DFT results

crystal	space group	theory	plasma frequency [eV]	rms Fermi velocity [×10⁵ m/s]	resistivity times mean free path [×10⁻¹⁶ Ω m²]	lowest plasma frequency [eV]	highest plasma frequency [eV]	resistivity times mean free path along best axis [×10⁻¹⁶ Ω m²]
orthorhombic La3Ir2Pd2Si4	Immm, No. 71	r²SCAN	2.79	3.05	22.1	2.50	3.25	15.4